Computed values

formula, space group, system, theory, remark, isotropic ¹¹B hyperfine coupling constant [MHz], ¹¹B anisotropic hyperfine constant b (A∥ = a + 2b) [MHz]
h-boron nitride, "P63/mmc, #194", "boron-on-nitrogen antisite, at the measured lattice, charge -1, spin 1/2, about C3v symmetry, nucleus: B with 3 N at 1.46 Å, 2.93 Å from the atom with the most spin, mean of 3 alike", r²SCAN on HSE06 geometries, in a test radical the isotropic part was over 25% off the all-electron value, 0.87, 0.81
C, Fd-3m, "B on C's site next to S on C's site, charge 0, spin 1/2, about Cs symmetry, nucleus: B with 3 C at 1.55 to 1.56 Å and 1 S at 1.72 Å, part of the defect, 1.72 Å from the atom with the most spin", r²SCAN on HSE06 geometries, in a test radical the isotropic part was over 25% off the all-electron value, -8.91, 0.67